Simulation summary

| crystal | case | method | remark | result |
|---|---|---|---|---|
| non-crystalline SiO2 with 4.1 surface OH groups per square nanometer | methoxytrimethylsilane adsorbed, slab cell with a surface area of 1.45 nm² | rev-vdW-DF2//r2SCAN+rVV10 | not checked against measurements; one patch of a glass that a learned potential made; the slab has a lower form | energy of molecular adsorption, with negative values meaning bound -0.98 eV |
| amorphous gallium-zinc oxide (1:5 Ga:Zn) | O atom (bonded to 4 Zn; 3.01 Å from the defect) at an O vacancy holding one H (charge +1; as H on metal; the missing O was bonded to 2 Ga and 1 Zn; nearest metals Ga at 1.7 Å, Zn at 1.8 Å, Ga at 3.0 Å, Zn at 3.5 Å and Zn at 3.5 Å) | HSE06 on r2SCAN geometries | such values missed their lab check; a learned potential made the glass; includes a lasting rearrangement of the glass | electric quadrupole coupling constant C_Q of the O-17 nucleus -1.67 MHz |